Formula; System; Functional; Remark; Result
clean (110) surface of molybdenum; "reaction PhPO3H2 → C6H6O3P* + H* (by O-H scission; PhPO3H2 = phenylphosphonic acid), cell footprint 1.12 nm²"; r²SCAN+rVV10; -; "O-H distance at the transition state (a bond that the reaction breaks) 1.18 Å; lower bound on the transition state's imaginary frequency 1062 cm-1; zero-point correction to the transition-state energy (relative to the separated reactants) -0.28 eV"
a-In–Ga–Zn–O with cation ratio In:Ga:Zn = 1:2:1; "O atom (bonded to 1 In, 1 Ga and 1 Zn; 2.64 Å from the defect) at interstitial H (charge -1; as H on metal; nearest metals Ga at 1.7 Å, In at 2.1 Å, In at 2.4 Å, Zn at 2.8 Å and In at 3.0 Å)"; r2SCAN; "not checked against measurements; a learned potential made the glass; usually not the lowest form at this charge; includes a lasting rearrangement of the glass; without the cell's charged background, about 0.2 eV higher per unit of positive charge; with the core hole its sign may differ"; "initial-state O 1s binding-energy shift (relative to its element's mean in the defect-free film) -0.38 eV; initial-state O 1s binding-energy shift (relative to the same atom without the defect) -0.16 eV"
magnesium–molybdenum neutral-atom pair in isolation; lowest state found, impact parameter b = 0, vs. Ecm; scalar-relativistic MP2; "not checked against measurements; less sure, as one determinant describes the pair poorly"; "distance of closest approach (at 3 eV) 1.971 Å; distance of closest approach (at 10 eV) 1.609 Å; distance of closest approach (at 300 eV) 0.723 Å"
hydroxyl-terminated α-Al2O3(0001) (15.3 μ-OH/nm²); "band of the bend of OH bonded to two Al (the highest in wavenumber of 4 such; 6 modes per cell) at the reacting site before the step O-H* + O-MoF5* → (O)2MoF4* + HF (earlier: MoF6 binds at O-H and loses F as HF), cell covering 1.4 square nanometres"; r²SCAN+rVV10; not checked against measurements; infrared intensity (per cell, field normal to the surface) 69 km/mol
one Ru atom on free-standing monolayer 1H-MoS2 with two S vacancies, one in each face and as close as they can be, at 4% biaxial tension; at the transition state for passing through; r²SCAN+rVV10; the spin state depends on the k-mesh; "Hirshfeld moment of Ru 1.03 μB; net spin moment 2 μB"
strontium-doped ZrO2, antipolar orthorhombic phase (Pbca), 9.38% of cation sites doped, 4.69% of oxygen sites vacant as compensation; fully relaxed, single Zr29Sr3O61 SQS; r²SCAN+rVV10; not checked against measurements; computed band gap (counting any defect levels) 4.19 eV
a-In–Ga–Zn–O with cation ratio In:Ga:Zn = 1:3:6; "Zn atom (neighbours O at 1.88, 1.92 and 2.03 Å; H at 1.72 Å; nearest metal Zn at 2.69 Å; 1.72 Å from the defect) at an O vacancy holding two H (charge +1; as two H on metals; the missing O was bonded to 4 Zn; nearest metals Zn at 1.8 Å, Zn at 2.1 Å, Zn at 2.5 Å, Zn at 2.8 Å and Ga at 3.4 Å)"; HSE06 on r²SCAN geometries; "a learned potential made the glass; the structure isn't a minimum in HSE06; this form is never the stable one in HSE06"; "net s spin on the atom (in its PAW sphere) -0.006 electrons; net p spin on the atom (in its PAW sphere) 0.006 electrons; net d spin on the atom (in its PAW sphere) 0.029 electrons"
wet chemical oxidation of the Si-Ge bond in SiGe (cluster model SiH2(OH)-Ge(SiH3)3) by aqueous H2O2; with 3 extra water molecules treated explicitly, 1 mol L⁻¹ etchant, oxidation via a multistep mechanism; LC-ωPBE-D3(BJ)/SMD//B3LYP-D4; this method missed its lab check; "Gibbs energy of the reactant complex relative to the separated reactants (25 °C) 23.7 kJ/mol; Gibbs energy of the first intermediate relative to the separated reactants (adduct, 25 °C) 80.1 kJ/mol; Gibbs energy of the second intermediate relative to the separated reactants (adduct, 25 °C) 39.1 kJ/mol; Gibbs energy of the third transition state relative to the separated reactants (Ge-O forms, Si-Ge breaks, O-O breaks and 2 H transfers, 25 °C) 117.1 kJ/mol; Gibbs energy of the product complex relative to the separated reactants (25 °C) -407.1 kJ/mol"